With PBE0-D3(BJ)//ωB97X-D3(BJ), we obtain for the gas-phase reaction SiH2(N(CH3)2)(OCH3) + CH3OH = SiH(N(CH3)2)(OCH3)2 + H2 (remark: the same calculation in ωB97M-V missed its lab check on activation energies) a H(TS) − H(separated reactants) at 298 K on the singlet (S = 0) surface of 93.0 kJ mol⁻¹. Calculations on the gas-phase conversion of TaH3(CH3O)2 to TaH4(CH3O) via protonolysis by H2 with release of CH3OH with PW6B95-D3(BJ)//ωB97X-D3(BJ) (remark: the same calculation in ωB97M-V missed its lab check on activation energies; the saddle lies below the separated products) yield a H(TS) − H(separated reactants) at 298 K on the singlet (S = 0) surface of 147.2 kJ mol⁻¹. Calculations on O + Ta(CH3)3Cl2 → OH + Ta(CH2)(CH3)2Cl2 (abstraction, gas phase) with CCSD(T)//ωB97X-D3(BJ) (remark: the same calculation in ωB97M-V missed its lab check on activation energies; the saddle lies below the separated products; its basis overbinds saddles with such heavy atoms, so the barrier is probably too low) yield an enthalpy of activation at 298 K (triplet pathway, from separated reactants) of -137.4 kJ mol⁻¹. With CCSD(T)//ωB97X-D3(BJ), we obtain for the exchange reaction ZrH2F2(g) + SiH4(g) → ZrH3F(g) + SiH3F(g) (remark: not checked against measurements; the saddle lies below the separated products; its basis overbinds saddles with such heavy atoms, so the barrier is probably too low) a H(TS) − H(separated reactants) at 298 K on the singlet (S = 0) surface of 98.2 kJ mol⁻¹. With PBE0-D3(BJ)//ωB97X-D3(BJ), we obtain for the gas-phase abstraction Ti(N(CH3)2)2Cl2 + O → Ti(CH3NCH2)(N(CH3)2)Cl2 + OH (remark: the same calculation in ωB97M-V missed its lab check on activation energies; the saddle lies below the separated products) an enthalpy of activation at 298 K (triplet pathway, from separated reactants) of -205.9 kJ mol⁻¹. With PW6B95-D3(BJ)//ωB97X-D3(BJ), we obtain for the gas-phase OA reaction Rh(acac)(cod) + CH3CH2I ⟶ Rh(C2H5)I(acac)(cod) (acac: acetylacetonate, cod: 1,5-cyclooctadiene) (remark: the same calculation in ωB97M-V missed its lab check on activation energies; backside and radical paths weren't searched) a H(TS) − H(separated reactants) at 298 K on the singlet (S = 0) surface of 126.0 kJ mol⁻¹. Calculations on the exchange reaction Ga(C2H5)3(g) + SiCl(CH3)3(g) → Ga(C2H5)2Cl(g) + Si(CH2CH3)(CH3)3(g) with PBE0-D3(BJ)//ωB97X-D3(BJ) (remark: not checked against measurements) yield a H(TS) − H(separated reactants) at 298 K on the singlet (S = 0) surface of 103.1 kJ mol⁻¹. Calculations on the gas-phase metathesis (C5H5)2MoH2 + SiCl4 → (C5H5)2MoHCl + SiHCl3 with PW6B95-D3(BJ)//ωB97X-D3(BJ) (remark: not checked against measurements) yield a H(TS) − H(separated reactants) at 298 K on the singlet (S = 0) surface of 121.4 kJ mol⁻¹. Calculations on Ir(acac)(cod)(g) + HCOOH(g) → Ir(HCOO)(cod)(g) + Hacac(g) (Hacac: acetylacetone (enol), acac: acetylacetonate, cod: 1,5-cyclooctadiene) with PBE0-D3(BJ)//ωB97X-D3(BJ) (remark: the same calculation in ωB97M-V missed its lab check on activation energies; the saddle lies below the separated products) yield a H(TS) − H(separated reactants) at 298 K on the singlet (S = 0) surface of -8.0 kJ mol⁻¹. Calculations on the abstraction reaction SiF4 + GeH3 → SiF3 + GeH3F in the gas phase with ωB97M-V//ωB97X-D3(BJ) (remark: this method missed its lab check on activation energies) yield a 298 K activation enthalpy for the doublet channel measured from the separated-reactant asymptote of 164.2 kJ mol⁻¹. With PW6B95-D3(BJ)//ωB97X-D3(BJ), we obtain for the gas-phase ligand exchange Sn(CH3)3Cl + Al(CH3)3 → Sn(CH3)4 + Al(CH3)2Cl (remark: not checked against measurements) a H(TS) − H(separated reactants) at 298 K on the singlet (S = 0) surface of 2.3 kJ mol⁻¹. Calculations on the gas-phase protolysis TiHCpCl2 + H2 → TiH2CpCl + HCl with r²SCAN-D4//ωB97X-D3(BJ) (remark: the same calculation in ωB97M-V missed its lab check on activation energies; the saddle lies below the separated products) yield a H(TS) − H(separated reactants) at 298 K on the singlet (S = 0) surface of 176.0 kJ mol⁻¹. Calculations on the gas-phase conversion of Co(CH2CHCH2)(CO)3 to CoI(CO)3 via protonolysis by HI with release of CH3CHCH2 with PBE0-D3(BJ)//ωB97X-D3(BJ) (remark: the same calculation in ωB97M-V missed its lab check on activation energies) yield a H(TS) − H(separated reactants) at 298 K on the singlet (S = 0) surface of 61.3 kJ mol⁻¹. With PW6B95-D3(BJ)//ωB97X-D3(BJ), we obtain for the gas-phase oxidative addition MoHCp(CO)2 + SiH2Cl2 → MoH(SiH2Cl)CpCl(CO)2 (remark: the same calculation in ωB97M-V missed its lab check on activation energies) a H(TS) − H(separated reactants) at 298 K on the singlet (S = 0) surface of -56.0 kJ mol⁻¹. With ωB97M-V//ωB97X-D3(BJ), we obtain for the gas-phase protolysis Sc(Me-amd)Cp2 + CH3OH → Sc(Me-amd)(CH3O)Cp + CpH (Me-amd: N,N'-dimethylacetamidinate) (remark: this method missed its lab check on activation energies) a H(TS) − H(separated reactants) at 298 K on the singlet (S = 0) surface of 41.5 kJ mol⁻¹. Calculations on the gas-phase conversion of Sn(NH2)Cl3 to Sn(NH2)2Cl2 via protonolysis by NH3 with release of HCl with r²SCAN-D4//ωB97X-D3(BJ) (remark: the same calculation in ωB97M-V missed its lab check on activation energies; the saddle lies below the separated products) yield a H(TS) − H(separated reactants) at 298 K on the singlet (S = 0) surface of 27.9 kJ mol⁻¹. With PW6B95-D3(BJ)//ωB97X-D3(BJ), we obtain for the gas-phase conversion of GeCl4 to GeCl3N(CH3)2 via protonolysis by HN(CH3)2 with release of HCl (remark: the same calculation in ωB97M-V missed its lab check on activation energies; the saddle lies below the separated products) a H(TS) − H(separated reactants) at 298 K on the singlet (S = 0) surface of 30.0 kJ mol⁻¹. Calculations on the exchange reaction SnCl4(g) + Ga(CH3)3(g) → Sn(CH3)Cl3(g) + Ga(CH3)2Cl(g) with ωB97M-V//ωB97X-D3(BJ) (remark: not checked against measurements) yield a H(TS) − H(separated reactants) at 298 K on the singlet (S = 0) surface of 14.0 kJ mol⁻¹. With ωB97M-V//ωB97X-D3(BJ), we obtain for the gas-phase conversion of Ta(CH3O)2(NH2)3 to Ta(CH3O)(NH2)4 via protonolysis by NH3 with release of CH3OH (remark: this method missed its lab check on activation energies; the saddle lies below the separated products) a H(TS) − H(separated reactants) at 298 K on the singlet (S = 0) surface of 43.7 kJ mol⁻¹. With PW6B95-D3(BJ)//ωB97X-D3(BJ), we obtain for the gas-phase silylation Ni(dmap)2 + Si2H6 → Ni(SiH3)(dmap) + SiH3OCH(CH2N(CH3)2)(CH3) (dmap: 1-dimethylamino-2-propoxide) (remark: not checked against measurements; the saddle lies below the separated products; spin-contaminated) a H(TS) − H(separated reactants) at 298 K on the singlet (S = 0) surface of 46.9 kJ mol⁻¹. With ωB97M-V//ωB97X-D3(BJ), we obtain for the gas-phase protolysis Si(CH3)(N(CH3)2)(NH2)2 + NH3 → Si(N(CH3)2)(NH2)3 + CH4 (remark: this method missed its lab check on activation energies) a H(TS) − H(separated reactants) at 298 K on the singlet (S = 0) surface of 180.4 kJ mol⁻¹. Calculations on the gas-phase conversion of Ir(OH)3F3 to Ir(OH)4F2 via protonolysis by H2O with release of HF with PW6B95-D3(BJ)//ωB97X-D3(BJ) (remark: the same calculation in ωB97M-V missed its lab check on activation energies; strong spin-orbit coupling is left out) yield a ΔH‡(298 K) from separated reactants on the quartet surface of 140.7 kJ mol⁻¹. With ωB97M-V//ωB97X-D3(BJ), we obtain for the gas-phase protolysis RuF5 + (CH3)2NNH2 → Ru(CH3N(CH3)NH)F4 + HF (remark: this method missed its lab check on activation energies) a ΔH‡(298 K) from separated reactants on the quartet surface of -154.1 kJ mol⁻¹. With r²SCAN-D4//ωB97X-D3(BJ), we obtain for the gas-phase insertion reaction of SiHCl with SiCl(CH3)3 giving CH3SiHClSiCl(CH3)CH3 (remark: the same calculation in ωB97M-V missed its lab check on activation energies) a H(TS) − H(separated reactants) at 298 K on the singlet (S = 0) surface of 37.7 kJ mol⁻¹. Calculations on the oxidative addition Ru(PF3)4(g) + CH4(g) → RuH(CH3)(PF3)4(g) with ωB97M-V//ωB97X-D3(BJ) (remark: this method missed its lab check on activation energies) yield a H(TS) − H(separated reactants) at 298 K on the singlet (S = 0) surface of 8.0 kJ mol⁻¹.